Calculations on an O vacancy near the interface of SiO2 on the polar faces of GaN (4.4 Å into the amorphous SiO2 from interface 1, the Ga face, (0001), of GaN against SiO2, at a site bonded to 2 Si) with r2SCAN meta-GGA (remark: one site in one model; one charge is only metastable; the defect moves or rebonds away from this site; not converged with the cell's size; the same calculation in HSE06 missed its lab check) yield a thermodynamic charge transition level ε(+2/0) referenced to the GaN valence band maximum of 3.14 eV.
With HISS, we obtain for an N vacancy near the interface of Al2O3 on GaN(0001) (1.5 Å into the GaN from interface 1, the Ga face, (0001), of GaN against Al2O3, at a site bonded to 4 Ga) (remark: one site in one model; one charge is only metastable; not converged with the cell's size; the same calculation in HSE06 missed its lab check) a thermodynamic charge transition level ε(-1/-2) referenced to the GaN valence band maximum of 4.79 eV, a thermodynamic charge transition level ε(-1/-3) referenced to the GaN valence band maximum of 4.60 eV and a thermodynamic charge transition level ε(-2/-3) referenced to the GaN valence band maximum of 4.42 eV.